Simulation summary

Ga2SnI6 (R3); r²SCAN+rVV10 shifted to the HSE06 gap; refractive index at 589 nm (across c) 2.54; refractive index at 589 nm (along c) 2.57
Sc4Pb2N (I4/mmm); r2SCAN meta-GGA; wavelength (dip in reflectance) 440 nm; reflectance (dip in reflectance) 38 %
Na₂PdSnF₈ (P-1, no. 2); r2SCAN meta-GGA; mean Bader basin volume (Na) 8.4 Å³; mean Bader basin volume (Pd) 18.6 Å³; mean Bader basin volume (Sn) 9.3 Å³; mean Bader basin volume (F) 15.8 Å³
YScPdZn (F-43m, no. 216); r2SCAN meta-GGA; plasma frequency 4.69 eV; rms Fermi velocity 5.48 ×10⁵ m/s; resistivity times mean free path 12.7 ×10⁻¹⁶ Ω m²
Rb4TlLa3S8 (R-3m); r²SCAN+rVV10; mean electron mass 0.29 electron masses
C₂₁H₁₃NOS₂ (P-1, no. 2); r²SCAN+rVV10; distance to the next valence band 0.20 eV
ZnSiF₆ (R-3, no. 148); r2SCAN meta-GGA; bulk modulus 39 GPa
NiRh₂Cu (I-4m2, no. 119); r2SCAN meta-GGA; quadrupole coupling size (Cu) 7.91 MHz; highest NQR line (Cu) 3.95 MHz